First-principles data

We ran unimolecular rate theory on r2SCAN-D4//PBE0-D3(BJ) on gaseous HfCpCl3 (10 Pa in 100 Pa of N2) (remark: the same calculation in ωB97M-V missed its lab check on main-group rates) and found that its log10 of the upper limit to the total single-step unimolecular decomposition rate in s⁻¹ at 100 °C is -38.1, its log10 of the upper limit to the total single-step unimolecular decomposition rate in s⁻¹ at 200 °C is -26.0, its log10 of the upper limit to the total single-step unimolecular decomposition rate in s⁻¹ at 300 °C is -18.2, its log10 of the upper limit to the total single-step unimolecular decomposition rate in s⁻¹ at 400 °C is -12.7 and its T(k_tot,upper = 0.01 s⁻¹) for one-step unimolecular decomposition is 750 °C. When gaseous CH2CHNCCH2 (10 Pa in 100 Pa of N2) is calculated with unimolecular rate theory on ωB97M(2)//PBE0-D3(BJ) (remark: the same calculation in ωB97M-V missed its lab check on main-group rates; faster routes may be missing), the log10 of the upper limit to the total single-step unimolecular decomposition rate in s⁻¹ at 100 °C is -20.5, the log10 of the upper limit to the total single-step unimolecular decomposition rate in s⁻¹ at 200 °C is -12.4, the log10 of the upper limit to the total single-step unimolecular decomposition rate in s⁻¹ at 300 °C is -7.2, the log10 of the upper limit to the total single-step unimolecular decomposition rate in s⁻¹ at 400 °C is -3.8 and the T(k_tot,upper = 0.01 s⁻¹) for one-step unimolecular decomposition is 470 °C.